Calculated properties

Task: estimate the r2SCAN result for interstitial H near the interface of Si₃N₄ on the polar faces of Al₀.₂₅Ga₀.₇₅N (Si₃N₄ on N-face Al₀.₂₅Ga₀.₇₅N(000-1), interface 2, 5.8 Å deep in the Al₀.₂₅Ga₀.₇₅N, 1 N neighbours for q = +1, 3 Al for q = -1) (remark: one site in one model; shallow levels aren't counted; its depth differs with its charge).
Answer: stable defect charge at EF − EV = 0, with EV that of Al₀.₂₅Ga₀.₇₅N 1 e and charge state with the lowest formation energy for EF at the CBM of Al₀.₂₅Ga₀.₇₅N -1 e

Task: estimate the HSE06 result for near-interfacial oxygen vacancy in the Al₂O₃/Al₀.₂₅Ga₀.₇₅N(0001) system (2.7 Å deep in a-Al₂O₃ on Ga-face Al₀.₂₅Ga₀.₇₅N (0001), interface 1, 4 Al neighbours) (remark: one site in one model; shallow levels aren't counted; includes a wider rearrangement of the stack; a lower structure may be missing).
Answer: stable defect charge at EF − EV = 0, with EV that of Al₀.₂₅Ga₀.₇₅N 2 e and charge state with the lowest formation energy for EF at the CBM of Al₀.₂₅Ga₀.₇₅N 0.00 e